At the r2SCAN on HSE06 geometries level, a H interstitial in monoclinic hafnium(IV) oxide (charge 0, spin 1/2, about C1 symmetry, nucleus: Hf with 7 O at 2.04 to 2.25 Å, 4.29 Å from the atom with the most spin) (remark: this charge is never the stable one; the isotropic part lacks core polarization) shows an isotropic hyperfine coupling constant of ¹⁷⁷Hf of 16.1 MHz and a dipolar ¹⁷⁷Hf hyperfine coupling constant T (A∥ = a_iso + 2T) of 1.08 MHz.